DFT results

Task: estimate the r²SCANh result for La2NiSnO6 (space group P21/c).
Answer: net magnetic moment 0.2 μB/atom

Q: What does PBE give for Ni2Pt2Co2FeMn (space group P4/mmm, no. 123) ((001) plane strained biaxially by +1.2%)?
A: The net magnetic moment is 1.4 μB/atom.